Computed values

When BiSbSeTe2 (P1) (+2.25% [100]/[001] shear strain) is calculated with SevenNet-l3i5+D3(BJ) (machine-learned potential), the ΔE vs. the undeformed cell is 1.386 meV atom⁻¹ and the τ is 0.640 GPa.

We ran SevenNet-0 (machine-learned potential) on AlIn3N4 (R3m) (biaxially strained by -2% in the (10-10) plane) and found that its ΔE vs. the undeformed cell is 8.991 meV atom⁻¹ and its mean biaxial stress (tension positive) is -4.969 GPa.

When HfTiGeSi3 (C2) (+1% uniaxial strain along [100], other dimensions held) is calculated with PET-OMAD-S (machine-learned potential), the ΔE vs. the undeformed cell is 1.246 meV atom⁻¹ and the longitudinal stress in uniaxial tension (+) or compression (−) is 2.579 GPa.

When RhSn (P213) (-0.5% uniaxial strain along [110]) is calculated with DFT (r2SCAN), the ΔE vs. the undeformed cell is 0.249 meV atom⁻¹ and the longitudinal stress in uniaxial tension (+) or compression (−) is -0.846 GPa.

We ran MACE-MPA-0 (machine-learned potential) on rhombohedral Ba2BiO6Ta (ε_[1-100] = -1%, uniaxial) (remark: doubtful: the cells may differ in a second way, such as a distortion that only some of them made, so their differences needn't come from the stated change) and found that its ΔE vs. the undeformed cell is -0.148 meV atom⁻¹ and its longitudinal stress in uniaxial tension (+) or compression (−) is -0.187 GPa.

We ran PET-OMAD-S (machine-learned potential) on LiNbO3-type ZnTiO3 (R3c) (+1% uniaxial strain along [1-100]) and found that its ΔE vs. the undeformed cell is 0.629 meV atom⁻¹ and its longitudinal stress in uniaxial tension (+) or compression (−) is 1.978 GPa.

We ran DFT (LDA) on a sheet of BiSbS3 (+1.5% uniaxial strain in its plane, at right angles to a shortest lattice vector, other dimensions held) and found that its ΔE vs. the undeformed cell is 1.515 meV atom⁻¹ and its in-plane uniaxial stress (+ tensile, − compressive) is 1.219 N/m.

When an isolated sheet of S7SeTi4 (uniaxial Δa/a0 = +1.5%, with a the shortest lattice vector) is calculated with DFT (LDA) (remark: doubtful: the cells may differ in a second way, such as a distortion that only some of them made, so their differences needn't come from the stated change), the ΔE vs. the undeformed cell is 1.550 meV atom⁻¹ and the in-plane uniaxial stress (+ tensile, − compressive) is 1.131 N/m.

We ran non-SCC DFTB+LJ (tight binding) on an isolated sheet of BN (boron nitride) (in-plane strain: +2%, biaxial) and found that its ΔE vs. the undeformed cell is 23.97 meV atom⁻¹ and its average in-plane stress σ2D (+ tensile, − compressive) is 6.554 N/m.

We ran rigid-ion Morse (force field) on monoclinic ZrO2 (P21/c) (+2% uniaxial strain along [001], other dimensions held) and found that its ΔE vs. the undeformed cell is 3.494 meV atom⁻¹ and its longitudinal stress in uniaxial tension (+) or compression (−) is 4.788 GPa.

When HfO5W (Pm) (biaxially strained by +1% in the (001) plane) is calculated with DFT-PBE, the ΔE vs. the undeformed cell is 2.438 meV atom⁻¹ and the mean biaxial stress (tension positive) is 2.816 GPa.

When GeSi2Sn (P-4m2) (biaxially strained by -2% in the (001) plane) is calculated with MS2, the ΔE vs. the undeformed cell is 8.576 meV atom⁻¹ and the mean biaxial stress (tension positive) is -2.851 GPa.